DFT results

## AgNO₃ (space group P2₁2₁2, no. 18)
PBEsol+D3(BJ) results
energy relative to the R3c phase: 20.50 meV atom⁻¹